DFT results

With r2SCAN, we obtain for wurtzite Al0.75Sc0.25N with Mg on 12.5% of the cation sites and compensating vacancies on 4.17% of the N sites (stress-free, one quasi-random Al30Sc12Mg6N46 cell) (remark: the same calculation in r2SCAN+rVV10 missed its lab check) a k_t² of 21.5 %.
With r2SCAN, we obtain for bcc Mo Σ3 (112)[1-10] symmetric tilt grain boundary containing In solute (substituted for Mo where the boundary is most open, one solute atom per 0.73 nm² of grain boundary) (remark: this method missed its lab check) an E_seg relative to a substitutional site in bulk Mo (negative if bound) of -0.23 eV.
Calculations on HCl on fluorinated wurtzite ZnO(10-10) with 11.9 F/nm² (molecular adsorption, coverage 0.75 nm⁻²) with RPA@PBEsol//r2SCAN+rVV10 (remark: not checked against measurements; the surface is metastable, as it has a lower form; at best metastable, as a reacted form is lower in r2SCAN+rVV10) yield an E_ad (negative values indicate attraction to the surface) of -0.20 eV.
With r2SCAN+rVV10, we obtain for a Cl atom (in Cl4W; bonded to W; Cl-W 2.25 Å; one of 2 alike) of the adsorbed product of the step O-H* + WCl5 → O-WCl4* + HCl on SiO2(101) (α-cristobalite, single SiOH: 4.9 nm⁻²) (adsorbed at a surface density of 0.61 × 10¹⁴ per cm²) (remark: the product may have lower forms) a vertical position with respect to the top non-H surface atom prior to adsorption of 2.4 Å.
Calculations on H interstitial inside the layer of free-standing monolayer 2H-MoTe2 with HSE06 (remark: such sites, shapes and spins missed their lab check) yield a spin magnetic moment per supercell, charge state +1 of 0.0 μB, a d(H–Mo) to the nearest neighbour at q = +1 of 1.99 Å, a net Bader charge of H in the +1 charge state of -0.36 e, a spin magnetic moment per supercell, charge state 0 of 1 μB, a d(H–Mo) to the nearest neighbour at q = 0 of 1.87 Å and a net Bader charge of H in the 0 charge state of -0.31 e.
With ωB97M-V/SMD//B3LYP-D4, we obtain for the reaction in water with HF and Nb(O)(OH)2(ONb(O)(OH)2) as reactants and Nb(O)F(OH)2 and Nb(O)(OH)3 as products (1 M undissociated species in pure water, implicit solvent only) (remark: checked against only a few measurements; the continuum hydrates HF too weakly) a ΔG at 25 °C of -31.3 kJ mol⁻¹ and a Δ_rE (electronic) of -19.3 kJ mol⁻¹.
With r2SCAN+rVV10, we obtain for one Kr atom in H-free amorphous silicon oxycarbide with 9 at.% C (Si42C10O64 model) (diffusion bottleneck of a single cell, in an Si6C1O5 ring, centered 1.8 Å from the closest atom of the guest-free glass, closest contact d(Kr–O) = 2.51 Å) (remark: the glass is a bond-switching model) a diffusion jump length λ of 8.2 Å, a maximum net displacement of a glass atom in the jump over the barrier of 0.1 Å, an activation energy for that single hop out of the shallower well (coarser computational settings) of 4.37 eV and a single-hop migration barrier from the deeper site (coarser settings) of 4.38 eV.
With r2SCAN ΔSCF, we obtain for an O atom (neighbours Ga at 1.87 Å (which has 4 O), In at 2.11 Å (4 O), In at 2.12 Å (5 O); 3.29 Å from the defect) at an O vacancy (charge 0; the missing O was bonded to 3 In and 1 Ga; nearest metals In at 1.6 Å, In at 2.2 Å, In at 2.5 Å, Ga at 2.6 Å and Zn at 3.4 Å) in underdense amorphous InGaZnO4 of density 4.75 g/cm³ (remark: not checked against measurements; a learned potential made the glass) a ΔBE(O 1s) relative to the O mean in the defect-free film of -0.41 eV.
With rev-vdW-DF2//r2SCAN+rVV10, we obtain for the removal of one surface atom as MgBr2(g) on initially bare MgO(100), after adsorbing 5.7 HBr per nm² (1.41 nm² cell) (remark: not checked against measurements; a rebuilt layer, which a real surface needn't reach; an upper bound) a removal energy of the most easily removed site found, with surface species providing any ligands of 2.47 eV.
With r2SCAN+rVV10, we obtain for a short-circuited Ru(0001)/Hf0.5Zr0.5O2(111)/Ru(0001) capacitor with a polar Pca2_1 film (6 cation planes thick, ordered alloy, hcp Ru strained to fit the film, abrupt single-domain model, polarization counted from cubic fluorite, with Ta in place of all the outermost cations and 1/2 O added for each outermost cation at its top interface, at the bottom electrode) (remark: this method missed its lab check; includes any change in the interface's bonding) a change in electron barrier height on polarisation reversal (pointing away from the electrode minus towards it) of -0.35 eV, a Δφ_Bn on switching P from pointing toward the electrode to pointing away from it, scaled to the thick-film limit of -0.33 eV and an eff. screening length of -0.046 Å.
With binary-encounter-Bethe (BEB) theory on Hartree-Fock orbitals with an ωB97M-V threshold, we obtain for gaseous TeF5 (name: tellurium pentafluoride) (remark: not checked against measurements) a total electron ionization (EI) cross-section maximum of 7.56 Å² and an energy of the electron-impact ionisation cross-section maximum of 122 eV.
Calculations on initially bare Si(100), with buckled dimers (p(2×2)), after adsorbing 5.1 F per nm² (1.18 nm² cell) with r2SCAN+rVV10 (remark: this method missed its lab check on level shifts) yield an E_vac(modified) − E_vac(unmodified), each relative to the potential deep in the slab of 0.90 eV.
Calculations on V_O–Al_Hf in monoclinic hafnium dioxide (charge +2, spin 1/2, on the O site with 3 Hf at a mean 2.08 Å, about C1 symmetry, nucleus: Al with 5 O at 1.85 to 1.91 Å, part of the defect, 1.86 Å from the atom with the most spin) with HSE06 yield a quadrupole coupling constant C_Q(²⁷Al) of 5.60 MHz, an asymmetry of the EFG tensor of 0.29, a Voronoi spin population of the atom of -0.010 electrons, a s-orbital spin population in the atom's PAW sphere of -0.003 electrons, a p-orbital spin population in the atom's PAW sphere of -0.006 electrons and a N_d↑ − N_d↓ in the atom's PAW sphere of -0.001 electrons.
Calculations on the band of the Ge-H stretch of GeH bonded to three Ge (2 modes per cell) at the reacting site before the step GeH3* → GeH* + H2(g) (at two bonded surface atoms (Ge-GeH3 and Ge-H)) on otherwise H-saturated Ge(110) surface (1.4 nm² per periodic cell) with r2SCAN+rVV10 yield a lower end of the band's harmonic frequency range of 2040 cm⁻¹ and a position of the band's highest-lying mode in the harmonic approximation of 2044 cm⁻¹.
Calculations on the point defect Gd_Al in CuAu-ordered GaAlAs2 (alloy with an ordered atomic arrangement) with HSE06 yield a Gd–As nearest-neighbour bond length for charge 0 of 2.74 Å and an off-center distance of the Gd dopant, charge state 0 of 0.04 Å.
Calculations on the aqueous conversion of [Sc(C2H5NO2)(OH)(H2O)4]²⁺ (pentagonal bipyramidal, singlet, ligand bound by 2 carboxyl O, protonated at amine N) to [Sc(C2H4NO2)(H2O)5]²⁺ (capped trigonal prismatic, singlet, ligand bound by 1 amine N and 1 carboxyl O) (balanced by liquid water; ligand, in any protonation state: glycinate) with LC-ωPBE-D3(BJ)/SMD//B3LYP-D4 with no outer waters (remark: not checked against measurements) yield a ΔG⦵ at 25 °C of 4.1 kJ mol⁻¹.
With LDA, we obtain for Mg-doped wurtzite ZnO with Mg on 16.7% of cation sites (stress-free, single Zn40Mg8O48 special quasirandom structure, lowest-barrier path found without constraints for polarization reversal in 48 formula units) (remark: not checked against measurements) a polarization reversal barrier of 62.9 meV per formula unit.
With harmonic transition-state theory on r2SCAN+rVV10//rev-vdW-DF2, we obtain for the reaction Ti(cyclo[CCHCHCHCH])(N(CH3)2)3* → Ti(N(CH3)2)3* + cyclo[CCHCHCHCH]* on Al-terminated γ-TiAl(110) (remark: the same calculation in rev-vdW-DF2 missed its lab check on barriers; the energy of spin polarization is rev-vdW-DF2's; a lower path, on which other bonds change too, may exist; the barrier may be too low, as DFT didn't follow the whole path; the slab's lower magnetic state isn't used) a decadic logarithm of the forward rate coefficient in s⁻¹ at 200 °C of 5.8, a decadic logarithm of the forward rate coefficient in s⁻¹ at 300 °C of 6.9, a decadic logarithm of the forward rate coefficient in s⁻¹ at 400 °C of 7.7 and a 300 °C reverse rate constant per site at unit coverages, log10(k/s⁻¹) of 1.2.
With HSE06, we obtain for interstitial H near the interface of Al2O3 on As-terminated In0.5Ga0.5As(001) (d = 1.6 Å into In0.5Ga0.5As from interface #2, lower As-term. In0.5Ga0.5As(001) face/Al2O3, CN = 1 (As) for q = +1, CN = 1 (As) for q = -1) (remark: one site in one model; one charge is only metastable; this method missed its lab check; includes rebonding) a Franck–Condon (vertical) charge transition level, 0 → +1, above the In0.5Ga0.5As valence band edge of -0.06 eV, an E(q = +1, geometry of q = 0) − E(q = +1, relaxed geometry) of 0.69 eV and a mass-weighted displacement ΔQ between charge states +1 and 0 of 10.0 amu^½ Å.
Calculations on PF3 adlayer on Si-terminated NiSi2(111) (slab cell with a surface area of 1.15 nm²) with rev-vdW-DF2 (remark: at best metastable in rev-vdW-DF2) yield a φ (coverage 0.9 nm⁻²) of 4.49 eV and a mean atoms-in-molecules (Bader) net charge per adsorbate at 0.9 per square nanometre of -0.12 e.
Calculations on the gas-phase reaction Zr(NMe2)3(acac) → Zr(NMe2)3 + acac (acac: acetylacetonato) with a collision-limit estimate on r2SCAN-D4//PBE0-D3(BJ) (remark: not checked against measurements) yield a log10 of the upper limit to the high-pressure-limit rate constant (s⁻¹) at 200 °C of -32.9, a log10 of the upper limit to the high-pressure-limit rate constant (s⁻¹) at 300 °C of -23.5 and a log10 of the upper limit to the high-pressure-limit rate constant (s⁻¹) at 400 °C of -16.9.
With binary-encounter-Bethe (BEB) theory on Hartree-Fock orbitals with an ωB97M-V threshold, we obtain for gaseous YMe3 (name: trimethylyttrium) (remark: not checked against measurements; Hartree-Fock's electronic state may differ from DFT's) a total electron ionization (EI) cross-section maximum of 15.2 Å² and an energy of the electron-impact ionisation cross-section maximum of 66 eV.
With PW6B95-D3(BJ)//ωB97X-D3(BJ), we obtain for the NbBr4···SiH3Br product complex formed by gas-phase abstraction from NbBr5 by SiH3 (in the doublet electronic state) (remark: not checked against measurements) an enthalpy relative to the separated reactants at 298 K of -194.7 kJ mol⁻¹.
Calculations on the (001) face of molybdenum disilicide in I4/mmm, #139 (outer planes as cut: Mo/Si/Si/Mo at depths of 0.0/1.3/2.6/3.9 Å, axes: 3.2 × 3.2 × 7.9 Å) with r2SCAN+rVV10//rev-vdW-DF2 (remark: not checked against measurements) yield a WF of 3.89 eV. In experiments on MoSi2 (I4/mmm), the work function is 4.73 eV.